1. orthorhombic MgGe2O5 (Cmcm, orthorhombic), under 5 GPa pressure: PBEsol volume per atom 10.4 A^3/atom